{"compound": "hexagonal MnSr₆N₅", "space_group": "P6₃/mcm", "method": "r2SCAN", "bulk modulus divided by modulus of rigidity": 2.07, "compressional wave velocity [km s⁻¹]": 5.05, "transverse elastic wave velocity vt [km s⁻¹]": 2.74, "Debye velocity [km s⁻¹]": 3.06, "Debye temperature [K]": 332, "glass limit of κ_lat [W m⁻¹ K⁻¹]": 0.78}
{"compound": "AgPt2Se4", "space_group": "P2/m", "method": "r2SCAN", "bulk modulus divided by modulus of rigidity": 3.01, "compressional wave velocity [km s⁻¹]": 3.56, "transverse elastic wave velocity vt [km s⁻¹]": 1.71, "Debye velocity [km s⁻¹]": 1.92, "Debye temperature [K]": 203, "glass limit of κ_lat [W m⁻¹ K⁻¹]": 0.49}
{"compound": "tetragonal IrRuCaC₂", "space_group": "I4̄m2", "method": "r2SCAN", "remark": "metallic, and in good metals electrons carry most of the heat", "bulk modulus divided by modulus of rigidity": 2.73, "compressional wave velocity [km s⁻¹]": 4.81, "transverse elastic wave velocity vt [km s⁻¹]": 2.38, "Debye velocity [km s⁻¹]": 2.68, "Debye temperature [K]": 329, "glass limit of κ_lat [W m⁻¹ K⁻¹]": 0.91}
{"compound": "rhombohedral In₉Sr₂Ba", "space_group": "R3̄m", "method": "r2SCAN", "remark": "metallic, and in good metals electrons carry most of the heat", "bulk modulus divided by modulus of rigidity": 5.34, "compressional wave velocity [km s⁻¹]": 2.77, "transverse elastic wave velocity vt [km s⁻¹]": 1.07, "Debye velocity [km s⁻¹]": 1.21, "Debye temperature [K]": 117, "glass limit of κ_lat [W m⁻¹ K⁻¹]": 0.29}
{"compound": "orthorhombic CuPd₄Mo", "space_group": "Pmmm", "method": "r2SCAN", "remark": "metallic, and in good metals electrons carry most of the heat", "bulk modulus divided by modulus of rigidity": 3.77, "compressional wave velocity [km s⁻¹]": 4.94, "transverse elastic wave velocity vt [km s⁻¹]": 2.19, "Debye velocity [km s⁻¹]": 2.47, "Debye temperature [K]": 302, "glass limit of κ_lat [W m⁻¹ K⁻¹]": 0.88}
{"compound": "rhombohedral Na₂HfO₆H₆", "space_group": "R3̄", "method": "r2SCAN+rVV10", "bulk modulus divided by modulus of rigidity": 1.49, "compressional wave velocity [km s⁻¹]": 4.30, "transverse elastic wave velocity vt [km s⁻¹]": 2.55, "Debye velocity [km s⁻¹]": 2.83, "Debye temperature [K]": 399, "glass limit of κ_lat [W m⁻¹ K⁻¹]": 1.2}
{"compound": "monoclinic GaIn₈Ag₂", "space_group": "C2/m", "method": "r2SCAN", "remark": "metallic, and in good metals electrons carry most of the heat", "bulk modulus divided by modulus of rigidity": 4.98, "compressional wave velocity [km s⁻¹]": 2.80, "transverse elastic wave velocity vt [km s⁻¹]": 1.12, "Debye velocity [km s⁻¹]": 1.26, "Debye temperature [K]": 130, "glass limit of κ_lat [W m⁻¹ K⁻¹]": 0.33}
{"compound": "tetragonal Al₄Ag₄Ba", "space_group": "P4₂/nmc", "method": "r2SCAN", "remark": "metallic, and in good metals electrons carry most of the heat", "bulk modulus divided by modulus of rigidity": 3.86, "compressional wave velocity [km s⁻¹]": 3.95, "transverse elastic wave velocity vt [km s⁻¹]": 1.73, "Debye velocity [km s⁻¹]": 1.96, "Debye temperature [K]": 213, "glass limit of κ_lat [W m⁻¹ K⁻¹]": 0.55}
{"compound": "K2NiF4-type dicalcium silicate", "space_group": "I4/mmm", "method": "r2SCAN", "bulk modulus divided by modulus of rigidity": 1.54, "compressional wave velocity [km s⁻¹]": 9.12, "transverse elastic wave velocity vt [km s⁻¹]": 5.38, "Debye velocity [km s⁻¹]": 5.96, "Debye temperature [K]": 809, "glass limit of κ_lat [W m⁻¹ K⁻¹]": 2.3}
{"compound": "trigonal Ga₅MnLa₃O₁₄", "space_group": "P321", "method": "r2SCAN+U", "bulk modulus divided by modulus of rigidity": 2.87, "compressional wave velocity [km s⁻¹]": 6.04, "transverse elastic wave velocity vt [km s⁻¹]": 2.95, "Debye velocity [km s⁻¹]": 3.31, "Debye temperature [K]": 420, "glass limit of κ_lat [W m⁻¹ K⁻¹]": 1.2}
{"compound": "HgMoO4", "space_group": "C2/c", "method": "r2SCAN", "bulk modulus divided by modulus of rigidity": 2.12, "compressional wave velocity [km s⁻¹]": 4.02, "transverse elastic wave velocity vt [km s⁻¹]": 2.16, "Debye velocity [km s⁻¹]": 2.41, "Debye temperature [K]": 300, "glass limit of κ_lat [W m⁻¹ K⁻¹]": 0.81}
{"compound": "tetragonal Fe₄NbTi₅", "space_group": "P4/mmm", "method": "r2SCAN", "remark": "metallic, and in good metals electrons carry most of the heat", "bulk modulus divided by modulus of rigidity": 2.02, "compressional wave velocity [km s⁻¹]": 6.78, "transverse elastic wave velocity vt [km s⁻¹]": 3.70, "Debye velocity [km s⁻¹]": 4.13, "Debye temperature [K]": 514, "glass limit of κ_lat [W m⁻¹ K⁻¹]": 1.4}